DFT results

Crystal; Space group; Functional; net magnetization [Bohr magnetons per atom]
FePt3Be2; P4/mmm; r²SCAN; 0.6